DFT results

* tetragonal tungsten digermanide(001) surface in I4/mmm, 8.2 Å thin film: PW91 work function 4.57 eV
* orthorhombic TiNiSi(001) surface in Pnma, 7.0 Å thin film: PBEsol work function 4.03 eV
* monoclinic TiSiGe(001) surface in P2/c, 9.0 Å thin film: PBE work function 4.53 eV
* orthorhombic W$_2$S$_3$Te in Pmn2$_1$, atomically thin sheet, thickness of 4 layers: PBE (remark: doubtful) work function 5.66 eV
* orthorhombic Ta$_2$NbN$_3$(010) surface in Imm2, 4.5 Å thin film: r2SCAN work function 4.29 eV
* trigonal tellurium(0001) surface in P3$_1$21, 10.0 Å thin film: r2SCAN work function 4.65 eV [measured: Te (A8, P3121): work function = 4.76 eV (photoelectric)]
* AlB2-type ZrB2 in P6/mmm, (11-20) surface, 4.7 Å film: r2SCAN work function 3.97 eV [measured: ZrB2 (P6/mmm): work function = 3.67 eV (extrapolated to 0 K; increases linearly with temperature, thermionic emission)]
* hexagonal Ti$_4$SiPd(11-20) surface in P-6m2, 4.5 Å thin film: PW91 work function 3.54 eV
* CaLaCd$_2$, film with its surfaces parallel to the (110) planes, approx. thickness 11 Å, Y instead of the outermost Ca: r2SCAN work function 3.39 eV
* gold, film with its surfaces parallel to the (111) planes, approx. thickness 12 Å, Ag instead of the outermost Au: BLYP work function 4.58 eV
* HfPtSi in Pnma, (001) surface, 7.5 Å film: vdW-DF2 work function 3.91 eV
* rhombohedral RuCuAl$_4$(11-20) surface in R-3m, 4.0 Å thin film: LDA work function 4.55 eV
* tetragonal NaBi(110) surface in P4/mmm, 9.6 Å thin film: r2SCAN+rVV10 work function 3.02 eV
* LiZn, (111) film, about 14 Å thick, with Ga for the outermost Zn: PBE work function 4.43 eV
* Ti$_2$GaSi, film with its surfaces parallel to the (010) planes, approximately 10 Å thick, indexed in the unit cell of the ordered structure: LDA (remark: doubtful: a missing or small moment may come from starting with too little spin, or none) work function 4.41 eV
* hexagonal HfZrN$_2$(11-20) surface in P-6m2, 9.4 Å thin film: PBEsol work function 3.88 eV
* gallium telluride, point defect $\mathrm{Te_{Ga}}$[0] in a sheet, 36-atom host supercell: PBE+D4 work function 4.46 eV
* orthorhombic W$_2$Si$_3$Ge(010) surface in Amm2, 9.1 Å thin film: optB86b-vdW work function 4.56 eV
* Sc2Se2Te, Bi substituting for Te in a sheet, 1 in 7: vdW-DF-cx work function 5.78 eV
* monoclinic FeCo$_3$(001) surface in C2/c, 4.0 Å thin film: PBEsol work function 5.06 eV
* Be2MnCo in Fm-3m, (110) surface, 7.4 Å film: PBE work function 4.84 eV
* tantalum disulfide, atomically thin sheet: LDA work function 5.40 eV
* monoclinic TaSn$_2$S$_3$Se$_3$ in Cm, atomically thin sheet, layer number N = 1: LDA (remark: doubtful) work function 5.60 eV
* trigonal Au$_2$CuSn$_3$(10-10) surface in P-3m1, 3.7 Å thin film: vdW-DF-cx work function 4.30 eV
* monoclinic W$_2$Mo$_2$STe$_7$ in Pm, atomically thin sheet, layer number N = 1: optB88-vdW (remark: doubtful) work function 4.48 eV
* ZrTiSi4 in F222, (110) surface, 8.5 Å film: WC work function 3.72 eV
* monoclinic W$_6$C$_5$(110) surface in C2/m, 8.7 Å thin film: LDA work function 4.70 eV
* D022 NbPd$_3$(100) surface, 7.8 Å thin film: PBEsol work function 4.77 eV
* AuAg, film with its surfaces parallel to the (11-20) planes, film thickness ~9 Å, {110}-oriented with respect to the parent cubic axes, Hg in place of the outermost Ag: PBEsol work function 4.58 eV
* HfTiSi2 in Pmc21, (010) surface, 5.1 Å film: LDA work function 4.08 eV
* HfTiSe4 in C2/m, sheet, 3 layers: rVV10 work function 5.47 eV
* orthorhombic nickel monoboride(001) surface in Cmcm, 10.4 Å thin film: LDA work function 5.43 eV